| compound | space group | method | remark | E_f [eV per atom] | measured |
|---|---|---|---|---|---|
| SrSnP | #129 | OFR2 | doubtful: it includes the strain energy of another functional's geometry | -0.8 | - |
| Hg2Ag3 | #12 | GGA-PBEsol | - | 0.0 | - |
| InGa2BP4 | Cm | LDA | doubtful: it includes the strain energy of another functional's geometry | -0.2 | - |
| La2ZnGa | #25 | optB88-vdW | doubtful: it includes the strain energy of another functional's geometry | -0.4 | - |
| SrScAs | P4/nmm | r²SCAN | - | -1.1 | - |
| GaSeF | #12 | SevenNet-l3i5+D3(BJ) (machine-learned potential) | - | -1.4 | - |
| NaCuSe | #194 | PET-OMat-S (machine-learned potential) | - | -0.6 | - |
| CuBiS2 | #62 | r²SCAN | - | -0.4 | formation enthalpy = -138.2 kJ/mol (298 K, EMF) |
| Fr3LaF6 | #87 | BEEF-vdW | - | -3.4 | - |
| MgZnGa4O8 | #160 | SCAN+rVV10 | doubtful: it includes the strain energy of another functional's geometry | -2.3 | - |
| NaLi5Br2I4 | Cmmm | r²SCAN+D3(BJ) | doubtful: it includes the strain energy of another functional's geometry | -1.7 | - |
| Ta2Nb4MoW5 | #139 | r²SCAN | - | -0.1 | - |
| ferroelectric LiNbO3 | - | MACE-MPA-0+D3(BJ) (machine-learned potential) | - | -2.7 | formation enthalpy = -1365.2 kJ/mol, or -2.8299 eV/atom (hexagonal, 298 K) |
| K6OSI2 | #225 | PBEsol+D3(BJ) | - | -1.6 | - |
| TaNb2C2 | #127 | r²SCAN+SOC | - | -0.3 | - |
| Zr2AuAg | #123 | vdW-DF3-opt2 | doubtful: it includes the strain energy of another functional's geometry | -0.3 | - |
| In2Ga2Se3S | Pm | r²SCAN+SOC | - | -0.6 | - |
| BaCaSn2Te4 | #10 | HSE | doubtful: it includes the strain energy of another functional's geometry | -1.0 | - |
| MgPd2Cu | #225 | MACE-MPA-0 (machine-learned potential) | - | -0.5 | - |
| MgCdZn3Se5 | Imm2 | r²SCAN | - | -0.9 | - |
| Ca3YLu2Ir6 | #65 | r²SCAN | - | -0.6 | - |
| ZnYAl4 | #71 | HSE | doubtful: it includes the strain energy of another functional's geometry | -0.2 | - |
| RbLiMgO2 | #12 | r²SCAN+D3(BJ)-ATM | doubtful: it includes the strain energy of another functional's geometry | -2.1 | - |
| Hf3TaPd2 | P4mm | HSE | doubtful: it includes the strain energy of another functional's geometry | -0.5 | - |
| AgInSn2 | #123 | GGA-PBEsol | - | 0.0 | - |
| Y6C3Se2S | #12 | rev-vdW-DF2 | doubtful: it includes the strain energy of another functional's geometry | -1.3 | - |
| MgSnTe2 | R-3m | rSCAN | - | -0.6 | - |
| In2Pd3Zn | #123 | optB88-vdW | - | -0.5 | - |
| CoFeO3 | #161 | HSE | - | -1.5 | - |
| NaLi2Sb | #225 | HSE | - | -0.7 | - |
| Ag2HfCl6 | #162 | vdW-DF2 | - | -1.5 | - |
| Ti7InN2 | Fm-3m | MS1 | - | -0.9 | - |